According to PET-MAD-S 1.6 (machine-learned potential), CsKPtC2 (P3m1, trigonal) (remark: doubtful: the cell and its end members may not have kept one structure) has an energy relative to the composition-weighted average of Cs2PtC2 and K2PtC2 in their P-3m1 forms of 27.09 meV/atom.